Computed values

| Compound | Case | Functional | Remark | Mean electrostatic potential at layer 2's atoms minus layer 1's (from the bottom) [mV] | Mean electrostatic potential at layer 3's atoms minus layer 2's (from the bottom) [mV] | Mean electrostatic potential at layer 4's atoms minus layer 3's (from the bottom) [mV] |
|---|---|---|---|---|---|---|
| 4-layer GaS stack with AbbA BccB AbbA BaaB stacking | stacking sequence read from the bottom up, capital letters denote anions | rev-vdW-DF2 with spin-orbit coupling | not checked against measurements | -8.8 | 16.8 | -7.0 |